Within DFT-LDA, the neutral Va$_\text{Sn}$ defect in α-SnO (O-rich chemical potentials, 32 atoms per supercell, biaxial ε$_{∥}$ = -0.75% in (001)) (remark: doubtful: it includes the strain energy of another functional's geometry) is found to have an E$_{form}$ of -0.65 eV. Within rev-vdW-DF2, the neutral W$_\text{i}$ defect in WMoTe$_{4}$ (P$\bar{6}$m2) (supercell size: 24 atoms, reference: pure elements) is found to have an E$_{form}$ of 3.18 eV. The neutral Va$_\text{B}$ defect (site 3 of 3) in AlB$_{3}$N$_{4}$ (Pm) (supercell size: 32 atoms, reference: pure elements) was studied in rev-vdW-DF2, where its E$_{form}$ equals 7.86 eV. The neutral F$_\text{i}$ defect in ZrSSe (P3m1) (supercell size: 27 atoms, reference: pure elements) was studied in DFT-LDA (remark: doubtful: it includes the strain energy of another functional's geometry), where its E$_{form}$ equals -2.39 eV. A neutral Sb vacancy (site 2 of 4) in Sb4STe5 (P1) (30-atom cell, from the pure elements) was studied in PBE+D3(BJ), where its E$_{form}$ equals 1.62 eV. The neutral Va$_\text{Ge}$ defect in TiPtGe (I$\bar{4}$m2) (biaxially strained by +0.8% in the (001) plane (ordered-cell indices), supercell of 24 atoms, chemical potentials of the pure elements) was studied in DFT (PBEsol), where its E$_{form}$ equals 4.12 eV. Within r2SCAN meta-GGA, the neutral Va$_\text{Zr}$ defect (site 3 of 4) in HfZr$_{4}$C$_{2}$N$_{3}$ (Cm) (supercell size: 30 atoms, reference: pure elements) (remark: doubtful: it includes the strain energy of another functional's geometry) is found to have an E$_{form}$ of 4.53 eV. The neutral Hf$_\text{Ga}$ defect in HfAgGa$_{2}$ (P4/mmm) (supercell size: 32 atoms, reference: pure elements) was studied in DFT (PBE), where its E$_{form}$ equals 1.01 eV. The neutral Va$_\text{Si}$ defect (6-fold site) in Ge$_{3}$Si$_{3}$N$_{8}$ (R$\bar{3}$m) (supercell size: 28 atoms, reference: pure elements) was studied in PBE+D3(BJ) (remark: doubtful: it includes the strain energy of another functional's geometry), where its E$_{form}$ equals 9.65 eV. Within PBEsol+D3(BJ), the neutral Va$_\text{Cd}$ defect in CdInAlO$_{4}$ (Cm) (biaxially strained by -1.6% in the (11$\bar{2}$0) plane (ordered-cell indices), supercell of 28 atoms, chemical potentials of the pure elements) (remark: doubtful: it includes the strain energy of another functional's geometry) is found to have an E$_{form}$ of 5.43 eV. Within r2SCAN meta-GGA, a neutral Sr vacancy (8-fold site) in Sr3GaP3 (Cmce) (28-atom cell, from the pure elements) (remark: doubtful: it includes the strain energy of another functional's geometry) is found to have an E$_{form}$ of 4.77 eV. The neutral F$_\text{i}$ defect in BaPbF$_{6}$ (R$\bar{3}$m) (referenced to the elemental phases, 24 atoms per supercell, biaxial ε$_{∥}$ = +1.6% in (0001)) was studied in SevenNet-l3i5+D3(BJ) (machine-learned potential), where its E$_{form}$ equals 0.51 eV. Within PBE+D4, a neutral Se vacancy in trigonal Se (P3221) (27-atom cell, from the pure elements) is found to have an E$_{form}$ of 1.45 eV. The neutral Va$_\text{Te}$ defect (next to 4 Mg) in Mg$_{2}$ZnSTe$_{2}$ (P3m1) (supercell size: 24 atoms, reference: pure elements) was studied in r2SCAN meta-GGA, where its E$_{form}$ equals 3.65 eV. The neutral Cu$_\text{i}$ defect in monoclinic LaTaO$_{4}$ (P2$_{1}$/c) (supercell size: 24 atoms, reference: pure elements) was studied in DFT (PBEsol) (remark: doubtful: it includes the strain energy of another functional's geometry), where its E$_{form}$ equals 3.09 eV. Within DFT (PBEsol), the neutral Va$_\text{Ag}$ defect in CsCl-type ScAg (supercell of 32 atoms, under scandium-rich conditions) is found to have an E$_{form}$ of 0.94 eV.